Calculated properties

RPBE//r2SCAN+rVV10 run on α-cristobalite SiO2(101) with 4.9 single silanols per nm², reaction O-SiH(NMe2)2* + H2O → O-SiH(NMe2)(OH)* + HNMe2 (co-reactant's ligand exchange; following O-H* + SiH(NMe2)3 → O-SiH(NMe2)2* + HNMe2; the grafted Si is bonded to one O of the surface), 1.63 nm² cell (remark: not checked against measurements; other bonds change too) finished: reaction energy ΔE, separated reactants → separated products = -0.69 eV
RPBE//r2SCAN+rVV10 run on Cl-covered Cu(100) (5.9 Cl atoms per nm² on the terrace), etch step *CuCl + *Cl → CuCl2(g) (the Cu is an adatom, and takes Cl from the terrace), 1.01 nm² supercell (remark: not checked against measurements) finished: energy of reaction to the adsorbed products, desorption energy not included = -0.43 eV